Calculated properties

Mn₂NiTe₂ [Ibam] | r2SCAN+rVV10 | distance to the next valence band of its spin 0.00 eV